According to PBEsol, TiNbN2 (P-6m2, #187) has a DOS within ~0.2 eV of EF of 0.607 states/eV per atom, a ⟨vF⟩ of 2.452 10⁵ m/s, a shear modulus (VRH average) of 187.6 GPa, a Hill-averaged Young's modulus of 466.6 GPa, an elastic modulus C11 of 556.4 GPa and an elastic modulus C12 of 187.5 GPa.
According to RPBE, NiAs-type AuSn (+3% biaxial strain in the (11-20) plane, other dimensions held) has a DOS within ~0.2 eV of EF of 0.334 states/eV per atom and a ⟨vF⟩ of 11.32 10⁵ m/s.
According to rev-vdW-DF2, AlB2-type niobium diboride has a DOS within ~0.2 eV of EF of 0.342 states/eV per atom and a ⟨vF⟩ of 8.169 10⁵ m/s.
According to LDA, TiAgIrAl (F-43m) has a DOS within ~0.2 eV of EF of 0.849 states/eV per atom and a ⟨vF⟩ of 2.758 10⁵ m/s.
According to r²SCAN, TiAlN2 (I-42d, #122) has a DOS within ~0.2 eV of EF of 0.553 states/eV per atom.
According to PBE+D3(BJ), beta-LiAg (Pm-3m, #221) has a DOS within ~0.2 eV of EF of 0.295 states/eV per atom, a free-carrier plasma energy averaged over all directions of 7.818 eV and a product of resistivity and electron mean free path, averaged over directions of 9.082 10⁻¹⁶ Ω m².
At the rev-vdW-DF2 level, TaVC (P3m1, #156) shows a DOS within ~0.2 eV of EF of 0.375 states/eV per atom and a ⟨vF⟩ of 2.622 10⁵ m/s.
According to PBE, TaWSi (P3m1) has a DOS within ~0.2 eV of EF of 0.561 states/eV per atom and a ⟨vF⟩ of 5.121 10⁵ m/s.